Relaxed structures from a DFT study of interstitial O near the interface of amorphous Al2O3 on amorphous In3GaZn2O8

They can include metastable forms and reference structures, such as a clean host or a free molecule. Learned potentials proposed many of the starting structures, and made any amorphous part.

A periodic cell (Al52Ga10In30O159Zn20, charge +1, net moment 1 μB), relaxed in r2SCAN:
271
Lattice="11 0 0 0 11 0 0 0 26.1985" pbc="T T T"
O 7.576 9.46 0.192
O 0.315 10.094 0.194
In 8.232 3.506 0.4
In 2.537 3.741 0.582
Zn 6.967 0.202 0.743
Zn 3.537 0.34 0.697
O 5.57 7.202 0.678
In 3.473 7.544 1.018
O 9.237 5.144 1.057
Ga 5.727 5.295 1.082
O 1.312 7.771 1.124
In 9.399 9.103 1.078
O 5.949 3.159 1.16
O 3.821 5.281 1.303
In 0.074 6.078 1.38
Zn 0.022 2.464 1.623
O 9.157 2.235 1.749
O 3.27 9.726 1.721
O 3.287 2.015 1.849
Zn 1.331 9.721 1.944
O 1.099 3.967 2.27
O 9.435 7.487 2.411
O 5.966 10.94 2.415
O 0.865 0.817 2.562
O 8.86 10.49 2.598
In 5.355 1.894 2.682
O 6.53 5.625 2.794
Zn 8.469 5.704 2.751
O 3.772 7.369 3.107
Zn 3.714 5.415 3.238
Ga 2.349 1.579 3.439
Ga 10.341 0.115 3.475
In 4.31 9.472 3.544
Zn 8.795 2.709 3.569
O 0.554 6.51 3.596
O 0.253 9.452 3.635
O 4.34 3.537 3.671
O 7.035 2.008 3.957
O 9.455 4.466 4.064
Ga 10.18 7.736 4.127
O 3.705 0.491 4.18
In 7.305 10.616 4.196
In 0.648 4.431 4.298
O 6.123 8.873 4.31
Zn 2.21 7.239 4.361
O 9.969 1.466 4.617
In 6.452 6.818 4.647
O 5.042 4.106 4.665
O 1.802 2.599 4.88
O 2.618 5.362 4.86
O 8.567 7.123 5.041
O 2.96 8.812 5.236
Zn 1.155 9.528 5.392
O 8.834 10.107 5.655
In 6.444 2.743 5.826
O 6.973 4.97 5.824
O 10.887 8.075 5.895
Zn 4.317 0.54 6.032
O 6.361 0.488 6.004
In 9.059 4.927 6.133
O 0.238 4.837 6.332
O 5.12 6.855 6.289
In 3.023 4.11 6.405
Zn 1.25 1.632 6.525
O 4.46 2.476 6.503
In 9.313 0.946 6.559
O 8.262 2.885 6.812
In 8.908 8.354 6.908
O 1.093 10.692 6.876
Zn 0.437 6.579 7.094
In 3.942 8.281 7.124
Zn 5.908 5.472 7.386
O 10.689 2.058 7.514
O 4.315 10.333 7.585
O 9.437 6.38 7.694
O 2.158 2.836 7.797
O 1.846 7.769 7.862
O 7.173 8.688 8.038
In 6.476 10.717 8.001
O 4.192 4.732 8.139
Ga 0.957 9.462 8.223
O 8.413 0.503 8.425
In 4.05 2.518 8.684
O 5.996 1.717 8.819
O 10.209 9.09 8.774
In 7.846 2.745 8.905
O 6.859 4.783 8.97
In 0.405 3.003 9.173
Zn 8.661 5.58 9.297
O 4.406 8.069 9.256
O 9.477 3.838 9.757
Zn 2.333 7.487 9.818
O 1.828 9.642 9.843
In 3.965 10.108 9.872
O 3.277 1.069 9.986
In 6.592 8.199 10.014
In 4.873 5.158 10.129
In 9.276 0.05 10.242
O 6.093 10.274 10.18
Ga 10.201 8.019 10.343
O 10.875 1.306 10.388
O 1.874 3.73 10.419
O 8.536 7.189 10.43
O 0.58 6.879 10.611
Zn 1.52 0.414 10.682
O 4.676 3.188 10.705
Zn 5.974 1.541 10.886
O 7.964 1.654 10.889
O 3.247 6.295 11.062
O 6.05 6.481 11.192
O 9.883 9.483 11.52
Ga 3.044 2.725 11.577
In 9.232 2.935 11.909
In 1.463 5.294 11.869
O 3.736 9.531 12.004
Zn 7.912 6.359 12.158
O 2.122 1.28 12.324
In 4.509 7.477 12.31
O 10.854 4.003 12.445
O 7.961 4.513 12.61
O 6.279 8.611 12.607
O 5.294 1.238 12.672
O 2.95 4.071 12.84
Zn 5.487 10.357 12.815
O 10.019 1.367 13.281
Ga 9.928 8.949 13.308
O 8.701 7.554 13.499
Ga 0.84 1.431 13.597
In 2.451 9.46 13.637
O 0.627 8.357 13.715
O 0.94 5.647 14.04
O 3.406 7.531 13.998
Ga 5.888 2.055 14.185
O 5.684 3.897 14.243
Al 10.965 4.219 14.176
Al 7.524 4.206 14.294
O 7.708 2.398 14.437
Zn 3.844 4.472 14.391
In 7.13 8.508 14.559
O 1.298 10.933 14.563
O 0.928 2.863 14.737
O 6.325 10.441 14.66
O 9.394 9.911 14.814
Al 0.75 7.086 14.951
O 9.444 4.484 15.055
In 9.146 1.066 15.209
O 7.275 5.702 15.347
O 3.067 9.394 15.705
Al 3.637 7.644 15.848
O 5.238 1.576 15.908
O 4.038 5.776 15.895
O 10.205 7.253 15.852
O 5.614 7.687 15.915
Al 8.958 5.981 15.958
O 1.918 6.907 16.225
Al 6.128 0.065 16.275
O 2.999 3.534 16.27
Al 9.755 8.955 16.31
Al 1.816 10.524 16.258
Al 5.758 5.858 16.38
Al 1.221 2.644 16.505
O 8.07 8.451 16.611
O 10.38 2.059 16.689
Al 2.361 5.203 16.678
O 7.813 0.393 16.773
O 2.058 1.143 16.86
Al 4.529 2.872 16.94
O 0.276 9.725 16.921
O 0.629 4.331 17.007
O 5.721 4.187 17.209
Al 9.761 3.597 17.36
O 5.483 9.854 17.381
O 8.87 5.18 17.539
Al 6.521 8.283 17.474
O 8.022 2.896 17.796
O 3.847 7.761 17.851
O 6.594 6.423 17.954
Al 7.244 4.464 18.106
O 2.573 10.264 18.204
Al 7.893 1.242 18.321
Al 4.07 9.416 18.328
O 4.186 2.043 18.437
O 2.526 5.314 18.433
Al 2.524 1.145 18.693
Al 0.814 9.634 18.658
O 1.409 2.593 18.769
Al 2.684 6.977 18.926
Al 1.081 4.392 19.065
O 6.445 0.635 19.153
O 10.177 3.514 19.16
O 1.305 8.019 19.154
O 6.798 8.573 19.233
O 10.123 9.113 19.25
O 9.3 0.901 19.344
O 0.015 5.776 19.436
O 0.765 0.229 19.533
Al 10.858 1.871 19.502
Al 7.183 6.841 19.677
O 7.466 4.762 19.862
Al 9.405 5.062 19.933
Al 10.633 7.461 19.894
Al 5.044 1.582 19.951
O 8.893 6.834 20.021
O 4.502 9.396 20.123
Al 9.438 10.371 20.239
Al 6.347 10.034 20.267
O 3.318 0.915 20.388
O 3.401 6.807 20.528
O 1.806 4.337 20.884
O 5.903 6.431 20.861
O 5.866 2.876 20.957
O 7.933 10.242 21.059
O 0.403 1.929 21.245
Al 6.101 4.678 21.305
Al 4.79 7.805 21.264
Al 0.913 0.215 21.431
O 5.533 0.404 21.375
O 2.044 9.854 21.538
Al 3.76 10.517 21.463
O 9.792 4.664 21.623
Al 2.906 5.527 21.626
O 0.109 7.456 21.611
O 10.373 10.422 21.711
O 6.121 8.822 21.967
Al 1.331 3.119 22.066
O 4.33 4.619 22.208
Al 6.463 1.718 22.277
Al 1.658 8.178 22.371
Al 0.072 5.778 22.51
O 3.588 8.283 22.559
Al 7.516 9.593 22.642
O 8.128 2.301 22.666
O 7.133 4.865 22.833
O 1.848 6.327 22.792
O 2.729 2.427 22.97
Al 8.768 4.091 22.952
O 0.601 4.057 23.322
O 3.94 10.924 23.287
O 0.956 0.444 23.407
Al 10.403 10.021 23.407
Al 4.106 3.413 23.488
O 8.934 8.912 23.463
O 7.001 0.102 23.567
O 5.553 2.398 23.681
Al 2.595 0.873 23.836
O 9.806 5.9 23.782
O 0.69 8.828 23.842
Al 8.471 1.485 24.232
Al 6.498 5.753 24.25
O 4.951 6.444 24.153
Al 4.102 7.925 24.181
Al 5.373 10.808 24.334
Al 9.204 7.391 24.408
O 9.78 0.334 24.553
O 9.277 3.378 24.591
O 7.513 7.101 24.84
O 5.345 9.104 24.815
Al 0.002 3.886 24.946
Al 0.468 0.64 25.337
O 3.97 3.386 25.273
O 2.766 8.111 25.303
O 2.284 0.664 25.515
Al 5.641 2.59 25.589
O 6.548 4.61 25.613
Al 0.965 8.442 25.597
O 7.424 1.778 25.654
O 5.156 0.757 25.831
O 10.223 7.766 25.801
Al 6.514 8.206 25.813
O 0.389 2.362 25.86
O 0.967 4.971 25.961

A periodic cell (Al52Ga10In30O159Zn20, charge +2), relaxed in r2SCAN:
271
Lattice="11 0 0 0 11 0 0 0 26.1985" pbc="T T T"
O 7.562 9.472 0.231
O 0.382 10.189 0.18
In 8.301 3.518 0.311
In 2.536 3.755 0.54
O 5.557 7.186 0.586
Zn 3.555 0.421 0.744
Zn 6.897 0.198 0.783
O 9.367 5.147 0.957
Ga 5.748 5.289 1.026
In 3.497 7.572 1.008
O 6.005 3.2 1.121
O 1.356 7.846 1.14
In 9.411 9.173 1.108
O 3.841 5.285 1.295
In 0.16 6.132 1.387
Zn 0.024 2.544 1.584
O 9.162 2.275 1.735
O 3.297 9.77 1.707
Zn 1.356 9.793 1.938
O 3.372 2.09 1.962
O 1.128 4.007 2.27
O 9.466 7.525 2.417
O 5.897 0.045 2.464
O 0.872 0.886 2.545
Zn 8.566 5.707 2.64
O 6.668 5.8 2.627
O 8.866 10.544 2.612
In 5.421 2.067 2.721
O 3.782 7.383 3.096
Zn 3.744 5.421 3.224
Ga 10.37 0.155 3.471
Ga 2.36 1.582 3.473
Zn 8.833 2.705 3.562
O 5.151 4.197 3.636
O 0.566 6.528 3.609
O 0.274 9.494 3.636
In 4.281 9.489 3.555
O 7.119 1.968 3.992
O 9.449 4.48 4.009
Ga 10.179 7.747 4.131
In 7.276 10.628 4.178
O 3.491 0.352 4.309
In 0.639 4.442 4.29
O 6.115 8.87 4.253
Zn 2.228 7.207 4.359
O 4.557 3.205 4.465
In 6.433 6.805 4.533
O 10.03 1.483 4.653
O 2.653 5.314 4.827
O 1.786 2.602 4.915
O 8.532 7.075 5.042
O 2.946 8.743 5.28
Zn 1.174 9.537 5.389
O 8.791 10.107 5.642
O 6.837 4.845 5.702
In 6.37 2.674 5.816
O 10.847 8.099 5.893
O 6.298 0.443 6.005
Zn 4.246 0.452 6.079
In 8.97 4.944 6.06
O 5.153 6.832 6.236
In 3.095 3.944 6.272
O 0.145 4.848 6.288
In 9.268 0.933 6.542
Zn 1.171 1.634 6.524
O 4.452 2.332 6.679
O 8.215 2.873 6.807
In 8.863 8.343 6.882
O 1.021 10.701 6.883
Zn 0.39 6.565 7.066
In 3.926 8.204 7.126
Zn 5.867 5.414 7.31
O 10.626 2.111 7.506
O 4.29 10.253 7.63
O 9.367 6.362 7.661
O 2.097 2.833 7.784
O 1.794 7.746 7.862
O 7.138 8.677 8.012
In 6.443 10.706 8.014
O 4.162 4.705 8.088
Ga 0.922 9.445 8.219
O 8.388 0.5 8.414
In 3.992 2.509 8.743
O 10.174 9.085 8.78
O 5.969 1.688 8.898
In 7.816 2.722 8.902
O 6.817 4.783 8.907
In 0.371 3.021 9.198
O 4.368 7.979 9.245
Zn 8.632 5.563 9.267
O 9.434 3.827 9.758
Zn 2.299 7.462 9.808
O 1.814 9.621 9.836
In 3.951 10.059 9.87
O 3.276 1.035 10.02
In 6.578 8.149 9.969
In 4.837 5.177 10.082
In 9.263 0.029 10.23
O 6.073 10.201 10.185
O 10.882 1.268 10.325
Ga 10.175 8.007 10.341
O 1.875 3.721 10.416
O 8.517 7.162 10.416
O 0.553 6.86 10.6
Zn 1.518 0.394 10.685
O 4.646 3.214 10.726
Zn 5.956 1.552 10.915
O 7.956 1.627 10.896
O 3.217 6.279 11.069
O 6.026 6.471 11.178
O 9.867 9.471 11.517
Ga 3.025 2.724 11.605
In 9.184 2.924 11.938
In 1.433 5.294 11.868
O 3.735 9.515 12.009
Zn 7.895 6.36 12.158
O 2.092 1.279 12.325
In 4.493 7.449 12.323
O 10.845 3.966 12.418
O 7.917 4.509 12.588
O 5.274 1.218 12.681
O 6.246 8.581 12.655
Zn 5.479 10.335 12.825
O 2.917 4.068 12.867
O 10.004 1.357 13.285
Ga 9.917 8.951 13.308
O 8.688 7.557 13.489
Ga 0.821 1.421 13.611
In 2.443 9.451 13.647
O 0.618 8.356 13.71
O 0.905 5.648 14.01
O 3.388 7.516 14.007
Ga 5.878 2.046 14.191
O 5.667 3.887 14.239
Al 10.946 4.21 14.15
Al 7.509 4.21 14.284
O 7.699 2.397 14.415
Zn 3.834 4.467 14.412
In 7.128 8.499 14.582
O 1.294 10.93 14.572
O 0.913 2.866 14.738
O 6.33 10.449 14.655
O 9.391 9.911 14.817
Al 0.738 7.079 14.941
O 9.415 4.496 14.986
In 9.128 1.066 15.218
O 7.258 5.705 15.339
O 3.057 9.388 15.709
O 10.191 7.246 15.84
O 5.228 1.574 15.911
O 4.034 5.773 15.911
Al 8.955 5.96 15.934
Al 3.628 7.639 15.859
O 5.608 7.687 15.93
O 1.904 6.891 16.217
Al 6.119 0.064 16.278
O 2.99 3.531 16.274
Al 9.753 8.95 16.309
Al 1.806 10.519 16.271
Al 5.755 5.858 16.392
Al 1.203 2.643 16.509
O 8.065 8.466 16.618
O 10.364 2.068 16.693
Al 2.352 5.199 16.692
O 7.8 0.4 16.782
O 2.033 1.142 16.873
Al 4.524 2.87 16.948
O 0.267 9.717 16.939
O 0.619 4.324 17.036
O 5.722 4.181 17.217
Al 9.756 3.583 17.418
O 5.478 9.854 17.384
O 8.869 5.162 17.51
Al 6.52 8.287 17.482
O 8.022 2.886 17.832
O 3.839 7.766 17.849
O 6.604 6.418 17.961
Al 7.251 4.461 18.112
O 2.566 10.259 18.21
Al 7.89 1.228 18.343
Al 4.07 9.42 18.34
O 4.175 2.028 18.436
O 2.523 5.318 18.443
Al 2.51 1.136 18.707
Al 0.811 9.633 18.677
O 1.401 2.591 18.793
Al 2.69 6.981 18.932
Al 1.092 4.388 19.087
O 6.444 0.616 19.177
O 10.167 3.517 19.216
O 1.302 8.01 19.165
O 6.811 8.573 19.236
O 10.133 9.116 19.292
O 9.304 0.902 19.366
Al 10.86 1.872 19.538
O 0.018 5.764 19.493
O 0.77 0.233 19.556
Al 7.196 6.846 19.677
Al 5.03 1.556 19.945
O 7.487 4.756 19.871
Al 10.641 7.463 19.915
Al 9.406 5.062 20.007
O 8.903 6.836 20.045
O 4.513 9.392 20.129
Al 6.36 10.018 20.289
Al 9.453 10.38 20.274
O 3.324 0.892 20.398
O 3.428 6.811 20.52
O 5.915 6.425 20.85
O 5.867 2.865 20.926
O 1.83 4.336 20.881
O 7.946 10.239 21.084
O 0.411 1.942 21.277
Al 6.096 4.675 21.282
Al 4.811 7.801 21.262
O 5.53 0.383 21.402
Al 0.928 0.23 21.457
Al 3.759 10.489 21.495
Al 2.94 5.524 21.604
O 0.129 7.449 21.636
O 2.037 9.857 21.55
O 9.758 4.708 21.724
O 10.387 10.447 21.748
O 6.154 8.798 21.954
Al 1.368 3.126 22.081
Al 6.428 1.72 22.236
O 4.353 4.608 22.184
Al 1.686 8.2 22.389
O 3.622 8.337 22.547
Al 0.139 5.782 22.556
O 8.118 2.185 22.654
Al 7.551 9.538 22.651
O 7.14 4.814 22.798
O 1.914 6.363 22.765
Al 8.696 3.908 22.889
O 2.771 2.43 22.956
O 0.686 4.103 23.317
O 3.934 10.928 23.327
Al 10.446 10.037 23.443
O 0.984 0.461 23.456
Al 4.133 3.422 23.482
O 8.986 8.898 23.473
O 7.026 0.029 23.615
O 5.571 2.382 23.665
Al 2.62 0.918 23.881
O 0.723 8.838 23.853
O 10.138 5.98 24.006
O 5.012 6.466 24.056
Al 8.354 1.279 24.208
Al 6.55 5.755 24.206
Al 4.135 7.93 24.167
Al 5.373 10.797 24.355
O 9.26 3.523 24.538
Al 9.299 7.413 24.467
O 9.787 0.334 24.569
O 7.583 7.091 24.818
O 5.383 9.095 24.799
Al 10.939 4.177 24.904
Al 0.465 0.773 25.347
O 4.014 3.414 25.264
O 2.8 8.135 25.29
O 2.3 0.874 25.576
O 7.436 1.773 25.639
Al 5.679 2.607 25.573
O 6.576 4.613 25.56
Al 1.004 8.515 25.617
O 5.167 0.77 25.837
O 0.331 2.52 25.825
Al 6.559 8.2 25.788
O 10.249 7.885 25.867
O 1.072 5.082 25.96

A periodic cell (Al52Ga10In30O159Zn20, charge -1, net moment 1 μB), relaxed in r2SCAN:
271
Lattice="11 0 0 0 11 0 0 0 26.1985" pbc="T T T"
O 0.354 10.149 0.204
O 7.516 9.411 0.304
O 9.826 4.821 0.355
O 5.429 7.073 0.362
In 2.506 3.683 0.481
In 8.13 3.671 0.534
Zn 6.91 0.232 0.711
Zn 3.571 0.374 0.726
Ga 5.666 5.198 0.87
O 5.828 3.136 1.022
In 3.42 7.414 0.982
O 1.344 7.815 1.136
In 9.416 9.139 1.094
O 3.817 5.2 1.383
In 0.198 6.026 1.382
Zn 10.952 2.585 1.558
O 9.111 2.271 1.729
O 3.295 9.699 1.705
O 7.244 5.17 1.834
O 3.285 2.048 1.879
Zn 1.366 9.8 1.932
O 1.069 4.03 2.262
O 9.599 7.401 2.319
O 5.883 0.04 2.419
O 0.854 0.873 2.536
O 8.883 10.482 2.62
In 5.383 2.053 2.693
Zn 8.441 5.941 3.03
O 4.046 7.465 3.067
Zn 4.038 4.862 3.331
O 5.162 6.522 3.291
Ga 2.329 1.635 3.448
Ga 10.368 0.155 3.47
In 4.352 9.671 3.521
Zn 8.882 2.747 3.558
O 0.706 6.565 3.623
O 0.284 9.485 3.622
O 7.181 1.954 3.921
O 9.485 4.521 4.033
O 4.771 3.352 4.138
Ga 10.31 7.78 4.068
In 7.314 10.758 4.201
O 3.495 0.444 4.302
In 0.683 4.48 4.293
Zn 2.434 7.113 4.388
O 6.091 9.085 4.445
O 10.035 1.499 4.632
O 2.761 5.273 4.786
O 8.562 7.1 4.798
O 1.761 2.641 4.895
In 6.41 7.107 4.965
O 2.992 8.749 5.195
Zn 1.22 9.523 5.378
In 6.292 2.889 5.608
O 6.846 5.067 5.702
O 8.819 10.171 5.653
O 10.842 8.12 5.878
O 6.33 0.599 6.021
Zn 4.287 0.618 6.069
In 8.996 4.931 6.098
O 0.212 4.887 6.309
In 3.018 3.999 6.353
In 9.163 1.064 6.509
Zn 1.143 1.626 6.501
O 5.066 6.934 6.509
O 4.473 2.501 6.632
O 8.111 2.985 6.742
In 8.949 8.478 6.938
O 1.127 10.69 6.868
Zn 0.401 6.615 7.07
In 3.839 8.373 7.197
Zn 5.827 5.409 7.395
O 10.589 2.105 7.486
O 9.339 6.431 7.607
O 4.263 10.404 7.641
O 2.095 2.796 7.796
O 1.775 7.815 7.886
O 7.142 8.746 7.968
In 6.42 10.786 8.007
O 4.11 4.731 8.175
Ga 0.928 9.523 8.251
O 8.361 0.574 8.413
In 3.99 2.547 8.741
O 10.171 9.137 8.79
O 5.936 1.724 8.934
In 7.775 2.777 8.87
O 6.824 4.799 8.961
In 0.366 3.019 9.146
Zn 8.631 5.608 9.248
O 4.325 8.125 9.319
O 9.437 3.867 9.722
Zn 2.297 7.535 9.853
In 6.547 8.188 9.923
O 1.794 9.688 9.875
In 3.949 10.173 9.943
O 3.219 1.122 10.074
In 4.818 5.189 10.135
In 9.201 0.067 10.241
O 6.093 10.243 10.202
O 10.805 1.34 10.39
O 1.843 3.726 10.423
O 8.509 7.204 10.4
Ga 10.169 8.046 10.362
O 0.547 6.901 10.62
Zn 1.44 0.438 10.723
O 4.64 3.237 10.768
O 7.934 1.686 10.912
Zn 5.955 1.654 10.958
O 3.208 6.319 11.097
O 6.022 6.513 11.175
O 9.873 9.506 11.54
Ga 2.995 2.712 11.597
In 9.235 2.952 11.877
In 1.444 5.3 11.864
Zn 7.874 6.379 12.138
O 3.726 9.556 12.052
In 4.49 7.501 12.324
O 2.072 1.268 12.371
O 10.854 3.99 12.439
O 7.945 4.524 12.602
O 5.275 1.241 12.715
O 6.254 8.594 12.678
Zn 5.519 10.363 12.821
O 2.903 4.056 12.871
O 10.003 1.392 13.327
Ga 9.923 8.945 13.319
O 8.698 7.548 13.497
Ga 0.817 1.422 13.661
O 0.628 8.369 13.74
In 2.449 9.477 13.685
O 0.913 5.657 14.019
O 3.396 7.528 14.028
Ga 5.87 2.057 14.227
Al 10.966 4.213 14.165
O 5.666 3.901 14.254
Al 7.517 4.204 14.285
Zn 3.821 4.474 14.403
O 7.686 2.404 14.475
In 7.132 8.504 14.583
O 1.285 10.933 14.634
O 6.361 10.461 14.674
O 0.941 2.881 14.766
O 9.402 9.903 14.835
O 9.445 4.484 15.025
Al 0.755 7.079 14.955
In 9.127 1.067 15.237
O 7.272 5.679 15.359
O 3.057 9.379 15.747
O 5.229 1.561 15.948
O 4.033 5.753 15.929
Al 8.964 5.958 15.948
O 10.206 7.236 15.854
Al 3.629 7.623 15.876
O 5.613 7.652 15.93
O 1.912 6.881 16.235
Al 6.14 0.055 16.296
O 2.995 3.525 16.334
Al 9.759 8.936 16.321
Al 1.806 10.508 16.328
Al 5.758 5.824 16.394
Al 1.231 2.646 16.532
O 8.072 8.425 16.617
O 10.395 2.058 16.702
O 7.825 0.367 16.799
Al 2.368 5.204 16.75
O 2.041 1.139 16.913
Al 4.514 2.84 16.997
O 0.265 9.685 16.981
O 0.644 4.324 17.067
O 5.718 4.151 17.235
Al 9.771 3.575 17.396
O 5.482 9.822 17.352
O 8.88 5.152 17.522
Al 6.513 8.258 17.472
O 8.036 2.858 17.779
O 3.857 7.739 17.875
O 6.608 6.376 17.965
Al 7.266 4.426 18.096
O 2.547 10.235 18.208
Al 4.072 9.414 18.325
Al 7.88 1.217 18.351
O 4.164 1.998 18.485
O 2.543 5.327 18.509
Al 0.835 9.596 18.724
Al 2.496 1.121 18.759
O 1.409 2.594 18.837
O 6.432 0.597 19.15
Al 1.088 4.388 19.112
Al 2.784 6.976 19.057
O 10.161 3.497 19.195
O 1.358 7.982 19.243
O 6.82 8.542 19.21
O 10.157 9.083 19.329
O 9.298 0.884 19.361
O 0 5.758 19.447
Al 10.847 1.866 19.538
O 0.76 0.234 19.553
Al 7.189 6.841 19.671
O 7.525 4.642 19.852
Al 10.647 7.427 19.943
Al 5.016 1.473 19.989
Al 9.408 5.037 19.972
O 8.887 6.801 20.047
O 4.5 9.464 20.046
Al 6.295 9.938 20.278
Al 9.43 10.36 20.272
O 3.279 0.856 20.447
O 3.514 6.744 20.652
O 5.983 6.295 20.848
O 5.889 2.764 20.953
O 1.745 4.341 20.955
O 7.91 10.211 21.041
Al 6.164 4.542 21.23
O 0.349 1.942 21.289
O 5.517 0.304 21.388
Al 0.897 0.234 21.456
O 1.947 9.819 21.507
Al 3.716 10.348 21.476
O 9.812 4.669 21.675
Al 2.912 5.461 21.677
O 0.107 7.405 21.658
Al 4.933 7.474 21.694
O 10.339 10.464 21.756
O 6.188 8.725 21.93
Al 1.248 3.13 22.162
O 4.343 4.523 22.194
Al 6.493 1.558 22.273
Al 1.637 8.191 22.381
O 3.593 8.469 22.53
O 8.146 2.169 22.609
Al 0.141 5.76 22.586
Al 7.535 9.574 22.638
O 7.181 4.783 22.74
Al 8.742 3.897 22.834
O 1.93 6.377 22.82
O 2.683 2.379 22.934
O 3.901 10.904 23.304
O 0.939 0.439 23.432
Al 4.103 3.288 23.418
O 0.63 4.122 23.423
O 6.962 0.037 23.537
O 5.098 6.701 23.512
O 8.954 8.938 23.496
Al 10.422 10.085 23.464
O 5.539 2.269 23.626
Al 2.578 0.861 23.849
O 10.017 5.962 23.944
O 0.697 8.851 23.855
Al 6.5 5.765 24.059
Al 4.099 8.036 24.151
Al 8.589 1.64 24.304
Al 5.36 10.83 24.306
O 9.278 3.351 24.449
Al 9.245 7.418 24.433
O 9.799 0.388 24.629
O 7.52 7.07 24.782
O 5.368 9.12 24.803
Al 10.835 4.277 25.079
O 3.952 3.332 25.183
O 6.359 4.564 25.345
O 2.78 8.087 25.275
Al 0.481 0.756 25.401
O 2.3 0.713 25.542
Al 5.655 2.586 25.493
Al 0.973 8.48 25.606
O 7.44 1.847 25.652
O 5.173 0.74 25.817
O 10.217 7.872 25.821
Al 6.526 8.189 25.775
O 0.458 2.51 25.859
O 1.267 5.166 25.899
